First-principles data

| compound | symmetry | case | method | remark | result |
|---|---|---|---|---|---|
| Sc2BiSbTe6 | Pm | - | rev-vdW-DF2 | doubtful | electron effective mass 0.73 m₀ |
| Cs1 H1 Na1 P1 | P3m1 | - | HSE06 | - | a-axis length 5.105 Å; cell parameter along the c axis 4.908 Å; theoretical density 2.817 g/cm³; mean nearest-neighbour (NN) spacing 2.240 Å; mean nearest-neighbour (NN) distance of sodium for a coordination number of 6 3.114 Å |
| copper zirconium telluride Cu2ZrTe3 | C2/m | (001) facet, 21.4 Å thick film | r2SCAN | - | VBM depth below vacuum 4.26 eV |
| AuBe5-type UNi5 | - | H_i^×, supercell of 24 atoms, under nickel-rich conditions | PBEsol | - | ΔEf -0.17 eV |